Relaxed structures from a DFT study of interstitial H near the interface of HfO2 on Ge(001)

They can include metastable forms and reference structures, such as a clean host or a free molecule. Learned potentials proposed many of the starting structures, and made any amorphous part.

A periodic cell (Ge176H9Hf74O172, charge -1), relaxed in HSE06:
431
Lattice="11.3521 11.3521 0 -11.3521 11.3521 0 -0.0988 -0.4446 27.7928" pbc="T T T"
Ge -0.279 8.766 0.439
Ge -0.322 20.197 0.398
Ge 0.389 2.486 0.525
Ge -5.552 7.949 0.523
Ge 5.975 7.952 0.483
Ge 0.301 13.673 0.464
Ge -3.147 16.829 0.544
Ge 3.292 5.021 0.577
Ge -3.258 5.532 0.602
Ge -2.604 11.266 0.616
Ge -8.704 11.391 0.616
Ge -6.247 14.612 0.639
Ge 2.671 11.342 0.674
Ge 8.716 11.369 0.685
Ge 5.086 14.57 0.7
Ge 3.257 16.297 0.681
Ge -1.518 18.39 1.65
Ge -1.553 7.03 1.688
Ge -4.292 9.776 1.7
Ge 7.1 9.801 1.757
Ge 4.231 6.904 1.866
Ge -7.153 12.74 1.91
Ge 1.4 15.366 1.916
Ge 4.149 18.228 1.946
Ge 1.498 4.12 1.958
Ge 1.286 9.851 1.991
Ge 4.18 12.71 1.977
Ge -4.44 15.473 2.049
Ge 1.251 21.269 1.96
Ge -1.277 1.422 2.065
Ge -1.327 12.697 2.057
Ge 6.891 15.447 2.096
Ge -0.07 16.945 3.132
Ge -0.073 5.605 3.155
Ge -2.9 8.415 3.25
Ge 2.789 8.379 3.245
Ge -5.699 11.226 3.181
Ge 5.658 11.22 3.228
Ge 2.729 19.765 3.249
Ge -2.889 14.089 3.336
Ge -2.849 19.76 3.255
Ge 5.611 5.614 3.448
Ge -8.557 14.036 3.447
Ge 8.484 14.108 3.374
Ge -0.021 11.238 3.502
Ge 2.741 14.016 3.462
Ge 5.58 16.955 3.484
Ge -0.017 22.628 3.514
Ge -7.142 9.839 4.649
Ge -1.452 4.24 4.715
Ge 1.356 6.966 4.652
Ge 4.215 9.825 4.676
Ge -4.293 12.607 4.683
Ge 7.072 12.611 4.706
Ge -1.465 15.574 4.681
Ge 1.334 18.318 4.651
Ge -4.301 7.052 4.767
Ge 7.073 7.051 4.756
Ge -1.509 9.794 4.758
Ge 9.864 9.805 4.769
Ge -7.145 15.496 4.802
Ge 4.165 15.484 4.816
Ge 1.376 12.648 4.905
Ge -9.946 12.68 4.894
Ge 2.757 5.579 6.128
Ge -0.044 8.378 6.113
Ge -5.684 14.052 6.128
Ge 5.656 14.057 6.136
Ge 2.744 16.949 6.142
Ge -0.038 19.729 6.128
Ge -0.054 2.802 6.182
Ge -2.87 5.634 6.166
Ge -5.741 8.463 6.151
Ge 5.629 8.45 6.15
Ge -8.494 11.226 6.196
Ge -2.903 11.245 6.154
Ge 2.843 11.215 6.206
Ge 8.462 11.243 6.165
Ge -0.072 14.149 6.174
Ge -2.862 16.968 6.154
Ge -4.292 4.165 7.539
Ge 4.182 7.002 7.526
Ge 1.362 9.792 7.548
Ge -4.286 15.502 7.533
Ge 4.171 18.373 7.544
Ge 1.388 21.147 7.547
Ge -1.479 1.344 7.56
Ge 1.382 4.207 7.595
Ge -1.446 7.025 7.6
Ge -4.305 9.861 7.583
Ge 7.051 9.854 7.58
Ge -7.075 12.669 7.597
Ge -1.495 12.695 7.558
Ge 4.261 12.671 7.596
Ge 1.361 15.559 7.592
Ge -1.442 18.362 7.597
Ge -0.039 -0.108 8.931
Ge -5.742 5.59 8.935
Ge 5.611 5.569 8.925
Ge -0.058 11.246 8.941
Ge -2.859 2.792 8.986
Ge 2.833 2.77 8.962
Ge -0.028 5.615 9.012
Ge -8.579 8.407 9.014
Ge 2.769 8.39 8.974
Ge -2.858 8.479 9.007
Ge 8.493 8.461 8.99
Ge -5.676 11.257 9.036
Ge 5.675 11.263 9.014
Ge -2.871 14.133 8.994
Ge 2.821 14.134 8.964
Ge -0.033 16.962 9.035
Ge 1.389 1.325 10.295
Ge -4.323 7.032 10.321
Ge 7.039 7.003 10.302
Ge 4.206 9.816 10.329
Ge 1.373 12.683 10.294
Ge -1.406 4.185 10.416
Ge 4.222 4.193 10.426
Ge -7.135 9.827 10.389
Ge 9.92 9.874 10.439
Ge -4.241 12.694 10.421
Ge 7.094 12.718 10.396
Ge -1.437 15.53 10.425
Ge 4.205 15.572 10.428
Ge 1.351 7.034 10.459
Ge -1.436 9.888 10.483
Ge 1.344 18.389 10.486
Ge -2.842 5.699 11.717
Ge 5.596 8.369 11.718
Ge -8.571 11.288 11.719
Ge 2.804 11.281 11.672
Ge 0.038 2.703 11.778
Ge -5.746 8.376 11.794
Ge 8.558 11.374 11.841
Ge 0.004 14.05 11.777
Ge -5.683 14.091 11.803
Ge 5.656 14.116 11.789
Ge -2.878 17.027 11.753
Ge 2.732 5.576 11.854
Ge -2.799 11.369 11.926
Ge 2.748 16.957 11.895
Ge -0.051 19.834 11.95
Ge 0 8.485 11.951
Ge 7 9.918 13.004
Ge -4.125 4.135 13.076
Ge -4.346 9.908 13.123
Ge -7.177 12.692 13.145
Ge 4.141 12.708 13.107
Ge -4.121 15.432 13.127
Ge 4.182 6.97 13.218
Ge 1.298 15.502 13.249
Ge -1.338 1.391 13.342
Ge 1.347 4.139 13.291
Ge -7.201 7.024 13.314
Ge -1.453 7.023 13.317
Ge -9.918 9.959 13.262
Ge 1.503 9.974 13.266
Ge -1.514 18.384 13.341
Ge -1.291 12.729 13.41
Ge -5.455 5.681 14.329
Ge -5.519 16.945 14.349
Ge 5.487 11.182 14.404
Ge -2.292 3.328 14.502
Ge -0.549 5.092 14.476
Ge 8.056 8.363 14.512
Ge -5.963 11.098 14.496
Ge -0.549 16.476 14.5
Ge -3.124 8.383 14.561
Ge 3.174 8.759 14.573
Ge 2.672 13.965 14.603
Ge -2.259 14.676 14.564
Ge 2.682 2.549 14.669
O 6.723 7.141 14.693
O -4.521 7.224 14.736
Ge -8.334 8.762 14.665
Ge 0.294 0.193 14.792
Ge 0.407 11.535 14.851
O 4.384 9.996 15.222
O -7.204 10.052 15.248
O 1.538 1.365 15.461
H 6.294 11.883 15.504
O 1.616 12.76 15.54
H -5.192 11.754 15.647
O 3.81 14.604 15.702
H -0.098 5.327 15.903
H -0.09 16.752 15.928
O -5.385 5.227 16.038
O 2.054 19.606 15.989
O 2.575 8.391 16.142
O 7.586 8.912 16.129
O -7.755 14.09 16.142
O -5.538 16.563 16.08
O -2.745 3.057 16.179
O -0.276 10.776 16.238
O 10.956 10.959 16.245
O -2.701 14.411 16.244
O 3.039 5.512 16.301
O -3.219 8.817 16.282
O 3.28 17.209 16.415
O -2.801 5.962 16.681
O -2.915 17.354 16.691
Hf 6.582 7.137 16.885
Hf -4.715 7.153 16.888
O 0.061 7.825 16.966
O -6.192 8.363 17.059
O 4.887 7.977 17.313
Hf -3.854 4.191 17.422
Hf 1.939 6.828 17.371
O 4.314 12.044 17.412
Hf 4.078 15.754 17.41
O -1.557 20.182 17.422
Hf 4.037 4.328 17.534
Hf 4.141 9.807 17.529
O -9.085 10.617 17.502
O 2.174 10.599 17.489
O -3.177 11.82 17.54
O 8.173 11.872 17.538
O 5.796 14.401 17.478
Hf -3.776 15.604 17.504
O -6.859 11.952 17.639
O -5.503 14.419 17.566
Hf 2.113 18.371 17.624
Hf -8.794 12.612 17.698
O 6.107 10.377 17.816
O 0.319 17.054 17.828
O 0.36 5.563 17.858
Hf 0.399 9.633 17.891
Hf 2.418 12.564 17.904
O 2.29 14.611 17.854
Hf -7.113 9.85 18.049
Hf 8.147 9.841 18.022
Hf 6.245 12.497 18.029
Hf 0.262 21.359 18.002
O 2.235 3.264 18.123
Hf -1.416 6.572 18.141
Hf -1.404 18.281 18.131
Hf -3.094 9.802 18.201
Hf -4.953 12.566 18.209
O 0.49 19.405 18.257
O -5.5 5.726 18.365
O -5.329 16.987 18.447
O 7.698 7.777 18.542
O -5.026 10.355 18.534
Hf -1.527 12.812 18.5
O 0.481 1.014 18.554
Hf -1.634 1.494 18.587
O -3.681 7.739 18.557
O -1.291 10.747 18.683
O 0.526 12.57 18.688
O 2.947 5.643 18.835
O 1.946 8.277 18.831
O -0.876 14.797 18.82
O -0.912 3.404 18.862
O -8.307 8.343 18.851
O -3.323 13.994 18.908
O 7.965 14.055 18.892
O 2.84 16.845 18.887
O -3.032 5.232 18.961
O -1.265 8.418 18.957
O -2.795 16.587 19.027
O 9.887 10.75 19.088
Hf 0.961 15.564 19.063
Hf 0.892 4.188 19.272
O 4.042 9.843 19.576
O -8.45 12.473 19.777
O -10.272 10.145 19.889
O 5.729 12.226 19.909
O 2.839 12.387 19.898
O -7.078 14.993 19.934
O 4.267 14.994 19.947
Hf -4.528 6.476 19.975
O 0.759 10.229 19.961
O 7.586 10.22 20.011
Hf -4.392 17.815 19.99
O -1.013 5.85 20.112
O -7.054 10.167 20.064
O -5.308 12.4 20.144
O -1.325 18.443 20.081
O -3.145 10.039 20.253
Hf -2.293 3.968 20.432
O -1.392 12.921 20.541
Hf -2.297 15.142 20.45
O -1.63 1.564 20.609
O 6.012 8.133 20.598
Hf -10.288 12.072 20.627
O -5.27 8.204 20.661
Hf 2.441 9.068 20.691
Hf -1.196 9.515 20.711
O 1.208 14.318 20.702
O 1.085 2.737 20.793
Hf 3.485 5.379 20.808
Hf -8.681 9.11 20.833
Hf 5.694 10.217 20.775
Hf 3.41 16.676 20.844
O 1.363 5.272 20.945
Hf -5.076 10.319 20.942
Hf 0.986 12.264 20.869
O 1.228 16.88 20.857
Hf -6.916 13.314 20.974
Hf 4.436 13.358 21.003
Hf 9.193 10.726 21.126
O -3.471 5.431 21.34
O -3.561 16.528 21.301
O 3.396 18.609 21.324
O -5.97 5.719 21.436
O 3.282 7.311 21.369
O 5.395 5.778 21.489
O -0.904 15.943 21.598
O 0.514 8.299 21.741
Hf -0.322 18.129 21.716
O -2.036 8.076 21.874
O -0.912 3.992 21.962
Hf -0.528 6.463 21.99
O -1.916 20.383 22.041
O -3.355 3.084 22.082
O 4.091 9.509 22.067
O 1.844 10.708 22.129
O -9.353 10.87 22.066
O 0.905 19.716 22.108
O -0.444 0.026 22.186
O -0.755 10.86 22.156
O -3.118 14.263 22.2
O 5.268 11.691 22.331
Hf 5.111 7.699 22.419
O -3.589 11.433 22.405
O -6.119 11.601 22.442
O 3.049 13.052 22.425
Hf -6.249 7.713 22.462
O -7.392 9.366 22.462
O 8.136 11.735 22.464
Hf -2.023 12.552 22.471
O -8.23 13.176 22.547
O -5.949 14.373 22.541
Hf 0.803 15.296 22.49
Hf 1.129 3.804 22.575
O 3.141 4.418 22.559
O 5.206 14.511 22.611
O 2.842 15.762 22.556
O 6.642 9.332 22.732
Hf -4.635 4.506 22.759
O 0.219 13.249 22.825
Hf -4.56 15.754 22.844
Hf -1.737 2.027 22.85
O -4.708 9.188 22.868
O -1.818 18.058 23.09
O 6.834 6.737 23.332
O 0.695 5.608 23.422
O -4.689 6.599 23.438
Hf -7.858 11.231 23.445
Hf 3.456 11.19 23.406
Hf 0.487 21.264 23.359
O 0.257 2.171 23.52
O -1.878 6.295 23.532
Hf 0.594 9.526 23.55
Hf 8.363 8.335 23.62
O 0.423 17.069 23.609
Hf -3.058 8.106 23.733
Hf 6.64 11.209 23.891
Hf 3.612 14.526 23.989
Hf -7.452 14.575 23.994
Hf -4.771 11.158 24.078
H 0.821 7.761 24.275
O 2.453 9.622 24.345
O -6.824 7.418 24.396
O 4.689 7.468 24.385
O -1.244 9.024 24.368
O -9.128 9.867 24.431
O -1.973 3.431 24.489
O -1.769 12.368 24.531
O -1.176 14.86 24.533
O 1.595 14.949 24.538
O -1.057 20.498 24.495
O 1.935 3.718 24.627
O -3.51 15.817 24.624
O -6.089 16.036 24.609
O 4.89 10.491 24.708
O 9.156 12.393 24.653
Hf -1.639 16.884 24.709
O -4.171 4.487 24.794
O 2.682 12.679 24.8
O 7.914 9.959 24.922
O -6.52 10.448 24.85
O -4.353 12.977 24.871
O 6.536 12.972 24.913
Hf 0.608 13.093 24.867
O 4.583 16.023 24.924
O -3.456 9.9 24.981
O 0.287 11.03 24.991
O -8.232 12.789 24.985
O 0.193 -0.007 25.076
Hf -2.112 5.353 25.24
Hf 1.123 1.802 25.299
Hf 6.27 6.372 25.272
Hf 1.428 5.831 25.365
Hf -5.446 6.199 25.35
O -3.08 18.358 25.353
O -3.368 6.973 25.538
Hf 1.434 17.003 25.463
Hf -7.801 8.82 25.589
Hf -1.658 10.595 25.583
Hf 9.686 10.709 25.615
Hf -2.73 13.974 25.553
Hf 3.73 8.809 25.689
Hf 8.1 13.787 25.711
O 2.143 18.773 25.772
O -0.358 5.738 26.11
O 2.445 7.381 26.079
O -0.348 17.166 26.191
O 5.469 7.898 26.625
O -0.415 13.502 26.633
O -0.169 2.522 26.705
O -6.225 7.76 26.693
O 2.541 4.784 26.796
O 2.458 16.09 26.919
H 0.267 19.415 26.88
O -2.815 4.107 27.026
H 0.337 7.932 26.953
O -2.796 11.8 26.951
O 8.443 11.969 27.044
H -5.859 13.764 27.032
H 5.472 13.734 27.084
O -2.741 15.233 27.139
O -8.07 9.854 27.301
O 3.442 9.939 27.328
O -1.473 9.671 27.57
O 9.822 9.801 27.592
O -9.84 12.215 27.607
O -4.561 17.401 27.565
O -4.749 6.021 27.68
O 1.442 12.06 27.721
